Computed values

Formula & Space group & System & Method & Remark & Result \\
\hline
ScAl & Pm-3m & free-standing 0.6 nm diameter [100] nanowire, 5 atoms per repeat, as Al3Sc2 & DFT (r2SCAN) & this method missed its lab check on elements' work functions; magnetic here, unlike the bulk, perhaps spuriously & electron work function 3.68 eV \\
Al$_3$Ir & P6$_3$/mmc & free-standing [2-1-10] NW (diameter 1.35 nm), 40 atoms per unit cell, composition Al$_{30}$Ir$_{10}$ & DFT (r2SCAN) & this method missed its lab check on elements' work functions & electron work function 4.49 eV \\
SiCl adsorbed on Rh(100) & - & slab cell with a surface area of 1.16 nm² & rev-vdW-DF2 & at best metastable in rev-vdW-DF2; a forced packing, past saturation & work function Φ at 11.2 nm⁻² 5.13 eV; Δq$_{Bader}$ per adsorbate (mean, negative for electron gain) at 11.2 nm⁻² 0.81 e \\
Co (cobalt) & Fm-3m & free-standing [111] NW (diameter 0.47 nm), 10-atom repeat unit & r²SCAN on rescaled PBEsol geometries & this method missed its lab check on elements' work functions; partly reconstructed from the ideal cut; the density wasn't fully converged & electron work function 4.15 eV \\
TaN (tantalum mononitride) & P-6m2 & unsupported (0001) film with a thickness of 1.3 nm, made, 9-atomic-layer slab, Ta termination on both surfaces, ordered H overlayer adsorbed on the upper one at a coverage of 6.7 atoms/nm² & PBEsol on rescaled r²SCAN geometries & this method missed its lab check on elements' work functions & average work function of the top and bottom surfaces 4.97 eV \\
Pt2Si & I4/mmm & free-standing 0.66 nm thick (101) film, 6 atomic layers, both faces Pt-terminated and cut 0.82 Å above the next Si layer & DFT (r2SCAN) & this method missed its lab check on elements' work functions & electron work function 4.96 eV \\